Simulation summary

amorphous SiO2 with 4.1 OH per nm², reaction [C2H3O2]* + TiCl4 → Cl* + [C2H3O2]TiCl3 at a full inhibitor layer of acetic acid (bound by AcOH + OH* → C2H3O2* + H2O; 3.4 per nm²), 1.45 nm² cell, gas at 10 Pa by transition-state theory on optB88-vdW//r²SCAN+rVV10 (remark: not checked against measurements; an unconfirmed saddle; one patch of a glass that a learned potential made; the slab has a lower form; with estimated vibrations) -> log10 of the rate constant of the reaction from the adsorbed state in s⁻¹ (250 °C) -0.6